compound & symmetry & theory & calculated E$_{gap}$ [eV] \\
\hline
ordered Mg$_{0.25}$Zn$_{0.5}$Cd$_{0.25}$S$_{0.25}$Te$_{0.75}$ & Pm, No. 6 & hybrid DFT (HSE06) & 1.74 \\